Relaxed structures from a DFT study of these cases:
- Rh in place of one Pt atom 1.0 Å below the Si-terminated PtSi(011) surface; axes b < a < c
- Rh in place of one Pt atom 4.0 Å below the Si-terminated PtSi(011) surface; axes b < a < c

They can include metastable forms, forms that only their symmetry keeps from distorting, and reference structures, such as a clean host or a free molecule. Many lattices were held, and may come from another functional. Learned potentials proposed many of the starting structures, and made any amorphous part.

A slab (31 Pt, 1 Rh and 32 Si atoms), relaxed in rev-vdW-DF2 with the first 20 atoms held:
64
Lattice="8.9815 0 0 -1.863 8.7861 0 0 0 24.9" pbc="T T F"
Si 0.197 2.176 5.5
Si 5.962 3.749 5.5
Si 3.756 6.569 5.5
Si 0.54 8.143 5.5
Pt 2.426 1.629 6.359
Pt 6.959 1.682 6.359
Pt 5.985 6.022 6.359
Pt 1.537 6.075 6.359
Pt -0.69 4.241 6.709
Pt 3.758 4.189 6.709
Pt -1.664 8.582 6.709
Pt 2.869 8.634 6.709
Si 4.755 2.121 7.567
Si 1.539 3.695 7.567
Si -0.667 6.514 7.567
Si 5.098 8.088 7.567
Si 1.659 0.991 8.597
Si 7.425 2.565 8.597
Si 5.218 5.384 8.597
Si 2.002 6.958 8.597
Pt 3.864 0.466 9.513
Pt 8.393 0.518 9.513
Pt 2.973 4.91 9.515
Pt 7.421 4.861 9.514
Pt 5.193 3.045 9.8
Pt 0.725 3.074 9.793
Pt -0.23 7.438 9.796
Pt 4.285 7.468 9.798
Si 6.167 0.958 10.643
Si 2.97 2.555 10.628
Si 0.744 5.348 10.627
Si 6.529 6.952 10.634
Si -0.147 1.415 11.737
Si 6.621 4.235 11.734
Si 3.421 5.82 11.737
Si 1.202 8.626 11.733
Pt -0.147 3.695 12.615
Pt 4.405 3.761 12.622
Pt -1.02 8.146 12.621
Pt 3.419 8.098 12.622
Pt 2.153 1.912 12.807
Pt 6.627 1.867 12.841
Pt 1.2 6.269 12.814
Pt 5.721 6.323 12.824
Si 4.394 1.448 13.719
Si 2.113 4.163 13.719
Si -1.019 5.827 13.719
Si 5.696 8.574 13.767
Si 1.152 0.328 14.939
Si 7.962 3.103 14.925
Si 4.755 4.72 14.918
Si 2.528 7.522 14.908
Pt 5.683 2.584 15.608
Pt 1.258 2.662 15.608
Pt 0.265 6.974 15.609
Pt 4.805 7.059 15.614
Pt 3.435 0.833 15.8
Rh 7.918 0.809 15.807
Pt 2.503 5.213 15.807
Pt 7.011 5.231 15.803
Si 5.709 0.333 16.7
Si 7.028 7.555 16.707
Si 3.476 3.128 16.769
Si 0.267 4.697 16.772

A slab (31 Pt, 1 Rh and 32 Si atoms), relaxed in rev-vdW-DF2 with the first 20 atoms held:
64
Lattice="8.9815 0 0 -1.863 8.7861 0 0 0 24.9" pbc="T T F"
Si 0.197 2.176 5.5
Si 5.962 3.749 5.5
Si 3.756 6.569 5.5
Si 0.54 8.143 5.5
Pt 2.426 1.629 6.359
Pt 6.959 1.682 6.359
Pt 5.985 6.022 6.359
Pt 1.537 6.075 6.359
Pt -0.69 4.241 6.709
Pt 3.758 4.189 6.709
Pt -1.664 8.582 6.709
Pt 2.869 8.634 6.709
Si 4.755 2.121 7.567
Si 1.539 3.695 7.567
Si -0.667 6.514 7.567
Si 5.098 8.088 7.567
Si 1.659 0.991 8.597
Si 7.425 2.565 8.597
Si 5.218 5.384 8.597
Si 2.002 6.958 8.597
Pt 3.861 0.461 9.512
Pt 8.386 0.515 9.499
Pt 2.973 4.918 9.518
Pt 7.421 4.857 9.51
Pt 0.726 3.074 9.795
Pt 5.193 3.051 9.791
Pt -0.25 7.433 9.793
Pt 4.295 7.467 9.807
Si 6.164 0.963 10.627
Si 2.973 2.556 10.626
Si 0.748 5.355 10.623
Si 6.52 6.934 10.683
Si -0.157 1.436 11.717
Si 3.441 5.84 11.739
Si 1.184 8.626 11.727
Si 6.613 4.305 11.752
Pt -0.141 3.708 12.598
Pt 4.394 3.779 12.607
Pt 3.41 8.109 12.616
Pt -1.059 8.153 12.6
Pt 2.149 1.914 12.81
Pt 6.624 1.903 12.808
Pt 1.185 6.279 12.809
Rh 5.71 6.316 12.826
Si 4.404 1.463 13.703
Si 2.106 4.178 13.707
Si -1.059 5.858 13.676
Si 5.661 8.548 13.689
Si 1.19 0.353 14.899
Si 7.958 3.163 14.894
Si 4.753 4.755 14.875
Si 2.533 7.555 14.903
Pt 5.682 2.619 15.598
Pt 1.253 2.689 15.603
Pt 0.259 7.005 15.591
Pt 4.813 7.081 15.597
Pt 3.44 0.874 15.79
Pt 7.914 0.851 15.77
Pt 2.496 5.244 15.788
Pt 7.001 5.263 15.774
Si 5.682 0.343 16.75
Si 3.485 3.172 16.749
Si 7.033 7.554 16.743
Si 0.256 4.737 16.751
